{"formula": "monoclinic Al1 Na3 P2", "sg": "C2/c, No. 15", "case": "-1.5% (001) biaxial strain", "xc": "HSE06@PBE", "calculated energy gap [eV]": 2.25}
{"formula": "tetragonal ordered Hf0.25Zr0.75O2", "sg": "I-42m, No. 121", "xc": "LDA", "calculated energy gap [eV]": 4.07}